Computed values

crystal & space group & case & theory & remark & result \\
\hline
bare Ru(0001) & - & ordered monolayer of the carboxylic acid C5H10O2 (R-COOH → RCOO* + ½ H2, R = butyl) & rev-vdW-DF2 & this kind of calculation missed its lab check & most stable coverage by energy per molecule (among 3.97, 4.54 and 5.29) 4.54 molecules/nm² \\
(001)-oriented Si with an otherwise Cl-saturated 2×1 surface reconstruction & - & reaction Si3H8(g) → SiH(SiH3)2* + H* (dissociative adsorption) at the two atoms of one dimer (bare Si and bare Si), calculated in a cell of 2.36 square nanometers & r2SCAN+rVV10 & - & length of the new Si-Si bond in the product 2.36 Å; newly formed H–Si bond distance in the final state 1.49 Å \\
gallium dangling bond back-bonded to three nitrogen atoms near the interface of SiO2 on polar Al0.25Ga0.75N faces & - & 0.6 Å into the Al0.25Ga0.75N from interface 1, the metal face, (0001), of Al0.25Ga0.75N against SiO2, total charge 0, reaction: Ga• + H2 → Ga-H + H & LC-ωPBE & one path at one site in one model; the H2 is bound to the site; the released atom ends up bonded, not free; not checked against measurements & initial-state energy relative to the isolated neutral dangling bond and gas-phase H2 -0.29 eV; TS energy referenced to the separated reactants, neutral dangling bond and gas-phase H2 0.99 eV; formation energy of the final state from the neutral dangling bond and gas-phase H2 -0.25 eV; asymptotic reaction energy (separated reactants to separated products) 1.02 eV \\
amorphous InGaZnO4 & - & In atom (bonded to 4 O and 1 H; to 6 O without the defect; 1.91 Å from the defect) at an O vacancy holding one H (charge -1; as H on metal; the missing O was bonded to 3 In and 1 Zn; nearest metals In at 2.1 Å, Zn at 2.3 Å, In at 2.5 Å, In at 2.8 Å and Ga at 3.0 Å) & HSE06 on r2SCAN geometries & such values missed their lab check, which had only other elements; a learned potential made the glass; it may ionize in a larger cell; metals trap two of the electrons, and in HSE06 such forms are almost never as stable as charge +1; includes a lasting rearrangement of the glass; the sign means little, as η is near 1 & ¹¹⁵In nuclear quadrupole coupling constant (C_Q) -257 MHz \\
Y-doped m-Hf0.5Zr0.5O2 (P21/c), 6.25 cat% Y, with 1.56% compensating O vacancies & - & lattice-matched to the polar phase's (001) plane under +1% biaxial strain, own minimum-energy orientation, cation disorder from a single Hf15Zr15Y2O63 SQS & DFT-r2SCAN & not checked against measurements & relative energy (polar Pca2_1 film = 0) -39.7 meV per formula unit \\
cubic Mo & Im-3m & self-supporting film (orientation (110), thickness 1.78 nm), 8-atomic-layer-thick film & RPBE on rescaled r2SCAN geometries & - & electronic density of states at the Fermi energy, N(EF) 0.740 states/(eV atom) \\
Y-for-N substitution in a suspended h-BN monolayer & - & - & r2SCAN+rVV10 + SOC & the same atoms are lower as another defect; its spin or shape changed in this method; such values missed their lab check & (1+/0) level relative to the valence band maximum 1.67 eV; (+1/0) transition level referenced to vacuum -4.37 eV \\
intermediate in the gas-phase exchange of ligands between SiCl4 and AlH(CH3)2 to give SiHCl3 and Al(CH3)2Cl & - & S = 0, new bonds formed and old bonds not yet broken & r2SCAN-D4//ωB97X-D3(BJ) & not checked against measurements & H_rel (298 K, separated reactants as zero) -15.6 kJ/mol \\
O vacancy near the amorphous Al2O3/amorphous SiO2 interface & - & layer: amorphous Al2O3, distance from interface 1: 1.2 Å, bonded atoms: 3 Al & DFT-HSE06 & one site in one model & M_tot (spin) for charge state +1 1 Bohr magnetons; shortest Al-Al distance across the vacancy in charge state +1 2.97 Å; largest atomic Hirshfeld spin population, on Al, charge state +1 0.27 Bohr magnetons \\
gas-phase dissociative ionization e⁻ + BMe(NEtMe) → BMe + NEtMe⁺ (rearranged) + 2 e⁻ & - & - & CCSD(T)//ωB97X-D3(BJ) & not checked against measurements & minimum energy thermochemically required for the reaction at 0 K 9.25 eV \\
a rearranged form of bare β-Ga2O3(010), after adsorbing 2.9 HCl per nm² & - & 1.37 nm² cell & r2SCAN+rVV10 & - & pre-modification mean Bader charge of surface O that becomes bonded to 1 added H -1.21 e; q_O from Bader analysis, averaged over surface O with 1 bonded added H, after modification -1.27 e; average initial length of the O–Ga back bonds left unbroken by the modification, for surface O atoms that bond to 1 added H 1.825 Å; mean O–Ga back-bond length after modification, intact back bonds of surface O bonded to 1 added H 1.948 Å \\
hexagonal tantalum nitride TaN & P-6m2 & WC-type structure, in hydrostatic tension & DFT-r2SCAN & - & σ_hyd (tensile, mean linear strain 0.8%) 8.18 GPa; σ_hyd (tensile, mean linear strain 2%) 18.8 GPa; σ_hyd (tensile, mean linear strain 4%) 32.9 GPa; σ_hyd (tensile, mean linear strain 6%) 43.1 GPa; σ_hyd (tensile, mean linear strain 8%) 50.3 GPa; σ_hyd (tensile, mean linear strain 10%) 55.1 GPa \\
the Al vacancy on Al-terminated L12 Al3Lu(110) & - & ideal cut, lowest-energy termination & RPBE + transition-state theory with r2SCAN vibrations & the same calculation in r2SCAN missed its lab check on pure metals' adatoms; this ideal face wouldn't be stable in equilibrium & log10 of the defect diffusivity along [001] in cm²/s at 300 °C -7.0; decimal logarithm of the thickness-weighted surface mass diffusivity δD in cm³/s at 100 °C, [001] direction, in the stoichiometric crystal -19.8; decimal logarithm of the thickness-weighted surface mass diffusivity δD in cm³/s at 300 °C, [001] direction, in the stoichiometric crystal -16.2; decimal logarithm of the thickness-weighted surface mass diffusivity δD in cm³/s at 400 °C, [001] direction, in the stoichiometric crystal -15.2 \\
initially bare W(110), then modified (added O: 3.5 per nm²) & - & recoil ejection of O from the surface, kick along the outward normal to the O atom, which has 3 O-W bonds to the surface and is outermost, 0.85 nm² cell at 0 K, one trajectory after a recoil of 7.79 eV & r2SCAN molecular dynamics & - & force pulling the O atom back toward the surface at 5.76 fs 5.06 eV/Å; force pulling the O atom back toward the surface at 12.8 fs 5.04 eV/Å; force pulling the O atom back toward the surface at 22.95 fs 2.00 eV/Å; force pulling the O atom back toward the surface at 34.67 fs 1.02 eV/Å; force pulling the O atom back toward the surface at 52.25 fs 0.42 eV/Å; force pulling the O atom back toward the surface at 73.25 fs 0.23 eV/Å \\
dangling bond of Ge3≡Ge• type near the Ge(001)/GeO2 interface & - & 1.5 Å into the Ge from interface 2, total charge 0, reaction: Ge• + H2 → Ge-H + H & HISS & one path at one site in one model; the released atom ends up bonded, not free; not checked against measurements & initial-state energy relative to the isolated neutral dangling bond and gas-phase H2 0.30 eV; asymptotic reaction energy (separated reactants to separated products) 1.58 eV \\
dried amorphous SiO2, with strained, exposed Si and 1.4 free OH per nm² & - & Al atom (in C2H6Al; bonded to 2 C, and to 2 O of the surface) of reacted AlMe3 (split into C2H6Al (on O) and CH3 (on Si)), coverage 0.69 per nm² & HSE06 ΔSCF on r2SCAN+rVV10 geometries & not checked against measurements; one small patch, and a learned potential made the glass; the surface is metastable, as it has a lower form; other products may be lower & EB(Al 2p3/2) − EB(Al 2p3/2, Al bonded to 3 C in gaseous AlMe3) -0.28 eV \\